Computed values

At the rev-vdW-DF2//r2SCAN+rVV10 level, the reaction O-AlMe(OiPr)* → O-AlMe(OH)* + MeCH=CH2 (alkene elimination; following O-H* + AlMe2(OiPr) → O-AlMe(OiPr)* + CH4; the grafted Al is bonded to one O and one OH of the surface) on α-phase Al$_{2}$O$_{3}$(0001) surface after hydroxylation, with an areal density of bridging OH of 15.3 nm⁻² (A = 1.37 nm² per surface cell) (remark: not checked against measurements) shows an activation barrier of 2.02 eV and a reverse barrier (from the adsorbed products) of 1.59 eV. At the transition-state theory on rev-vdW-DF2//r2SCAN+rVV10 (no better than guessing on published processes) level, the initial uptake of (1-ethyl-1,4-cyclohexadiene)(ethylbenzene)ruthenium after the inhibitor butylphosphonic acid (100 Pa; a full layer wherever it stays) on bare TiN(100) versus amorphous SiO2 with 4.1 OH per nm² (precursor at 10 Pa) (remark: this method missed its lab check on sticking probabilities; first steps on ideal surfaces, not a film's selectivity; one patch of a glass that a learned potential made; the reference surface relaxed to a lower form; the slab has a lower form; this approach missed its lab check on selectivity; uptake on SiO2 may be too low; uptake on TiN(100) may be too low) shows a log10 of the uptake rate on TiN(100) over that on SiO2 (150 °C) of -75.6, a log10 of the uptake rate on TiN(100) over that on SiO2 (250 °C) of -62.2 and a log10 of the uptake rate on TiN(100) over that on SiO2 (350 °C) of -53.0.